First-principles data

* Li5GaS4 [P3121], (10-11) surface: r2SCAN surface energy γ 0.35 J/m^2